Hf2CN [R-3m]; HSE06 hybrid DFT; formation energy per atom: -1.48 eV atom⁻¹
orthorhombic Mo7Tc2Sn [Cmcm, No. 63], no spin; r2SCAN+rVV10; theoretical electronic band gap: 0.00 eV
tetragonal BaMn2Co4As4 [I4/mmm, No. 139]; r2SCAN meta-GGA; γ (most stable face and termination): 0.75 J m-2; work function ϕ of the energetically favoured termination of the easiest-to-form crystal face: 1.78 eV
monoclinic HgZn34PtTe36 [Cm, No. 8]; r2SCAN+rVV10; formation energy per atom: -0.49 eV atom⁻¹
cubic HfMnNi4 [F-43m, No. 216]; r2SCAN meta-GGA; theoretical electronic band gap: 0.00 eV
rhombohedral Pa3AsN4 [R-3m, No. 166], temperature: 1600; PET-MAD corrected by r2SCAN; maximum minus minimum axial CTE (300–1600 K, MD with a DFT-corrected MLIP): 0.8 ppm/K
cubic Ni12Si [Im-3, No. 204], (110) surface plane; r2SCAN meta-GGA; E_vac − E_F: 4.59 eV
Mg4Ir7As6 [Im-3m], face: (1 0 0); r2SCAN meta-GGA; mean surface energy of the equilibrium morphology: 1.10 J m-2; flatness of the crystal's equilibrium form: 1; degree of elongation of the equilibrium particle shape: 1; degree of sphericity of the equilibrium crystal habit: 0.95; nanoparticle formation energy (size 5 nm): -0.366 eV atom⁻¹; relative area of the {100} form in the equilibrium morphology: 0.0 %
orthorhombic ZnBeSe2 [Pmn2_1, No. 31]; r2SCAN meta-GGA; crystal density: 4.86 g/cm^3; cohesion energy: 3.45 eV atom⁻¹
Mn4AlB4 [Immm]; r2SCAN meta-GGA; modulus of rigidity: 153 GPa; elastic modulus: 346 GPa
tetragonal Zr2GaSb3 [P-4m2, No. 115]; r2SCAN meta-GGA; mean atomic volume: 22.6 A^3/atom
trigonal Y2ZrN3 [P-3m1, No. 164], (01-13) surface plane; r2SCAN meta-GGA; surface energy γ: 1.62 J m-2